When LiEuPSe4 [#40] is calculated with r2SCAN+rVV10, the electron effective mass is 0.90 m_0. We ran r2SCAN meta-GGA on Ba2RuOsO6 [#166] and found that its avg. Bader charge (Ba) is 1.62 e, its avg. Bader charge (Ru) is 1.48 e, its avg. Bader charge (Os) is 2.19 e and its avg. Bader charge (O) is -1.15 e. We ran r2SCAN meta-GGA on La3PdPt2Sn3 [#189] and found that its 11 component of the elastic stiffness tensor in Voigt notation is 144 GPa, its 12 component of the elastic stiffness tensor in Voigt notation is 58.3 GPa, its 13 component of the elastic stiffness tensor in Voigt notation is 76.7 GPa, its 33 component of the elastic stiffness tensor in Voigt notation is 154 GPa and its 44 component of the elastic stiffness tensor in Voigt notation is 48.2 GPa. We ran r2SCAN meta-GGA on CaYPd4In2 [#187] and found that its nearest-neighbour Pd–In distance is 2.74 angstrom, its nearest-neighbour Y–Pd distance is 2.93 angstrom and its nearest-neighbour Ca–Pd distance is 3.03 angstrom. We ran r2SCAN meta-GGA on BaAgZnSn2 [#119] and found that its unscreened intraband plasma energy is 4.37 eV, its minimum unscreened plasma energy over polarizations is 3.91 eV, its first (lowest) plasmon energy is 11.14 eV, its absorptance averaged over the solar spectrum in the opaque limit is 47 %, its luminous transmittance T_lum for a 10 nm thin film is 22 % and its hyperbolic window width is 0.00 eV. When Tl2PbCuF6 [#2] is calculated with HSE06 hybrid DFT, the magnitude of the largest Cu magnetic moment within atomic spheres is 0.82 Bohr magnetons. When C6H6MnO6S [#62] is calculated with r2SCAN+rVV10, the electron effective mass is 3.90 m_0. When V6WMo [#38] is calculated with r2SCAN meta-GGA, the Drude plasma frequency is 4.63 eV, the rms electron group velocity at E_F is 3.21 ×10⁵ m/s, the electrical resistivity times electron MFP is 8.04 ×10⁻¹⁶ Ω m², the ω_p,min is 3.25 eV, the ω_p,max is 6.05 eV and the electrical resistivity times electron mean free path (ρ·λ) for transport along the best axis is 4.90 ×10⁻¹⁶ Ω m². When Fe3Rh4Zn [#47] is calculated with r2SCAN meta-GGA, the μ_0M is 1.49 T and the spin polarization at the Fermi level is -47 %. We ran r2SCAN+U on Ba5V5O14 [C2] and found that its net magnetic moment μ is 0.3 μB/atom. When BaRhPdSn2 [#119] is calculated with r2SCAN meta-GGA, the average Bader volume of Ba is 27.2 Å^3, the average Bader volume of Rh is 23.7 Å^3, the average Bader volume of Pd is 22.9 Å^3 and the average Bader volume of Sn is 25.7 Å^3. We ran r2SCAN+rVV10 on YZnInSe3 [Cmcm] and found that its B/G ratio is 2.61, its longitudinal acoustic velocity is 3.00 km s⁻¹, its transverse sound velocity is 1.51 km s⁻¹, its Debye sound velocity v_D is 1.69 km s⁻¹, its θ_Debye is 170 K and its κ_ph,min is 0.38 W/m·K.